Calculated properties

At the r2SCAN+rVV10 level, tetragonal (P42/nmc) Hf0.5Zr0.5O2 with Nb on 6.25% of the cation sites and N on 3.12% of the anion sites (stress-free, one quasi-random Hf15Zr15Nb2O62N2 cell) shows a Z*(Nb), mean of 5.85 e, a Z*(Hf), mean of 5.37 e, a Z*(Zr), mean of 5.42 e, a Z*(O), mean of -2.70 e and a Z*(N), mean of -3.14 e.
According to r2SCAN + transition-state theory, interstitial H in amorphous In-Ga-Zn oxide (In:Ga:Zn = 2:2:1) (168-atom sample no. 8) (remark: a learned potential made the glass; the activation energy is too high, to judge by measurements) has a log₁₀(D / cm² s⁻¹) in charge state +1 at 100 °C of -17.9, a log₁₀(D / cm² s⁻¹) in charge state +1 at 200 °C of -14.3, a log₁₀(D / cm² s⁻¹) in charge state +1 at 300 °C of -12.0 and a log₁₀(D / cm² s⁻¹) in charge state +1 at 400 °C of -10.3.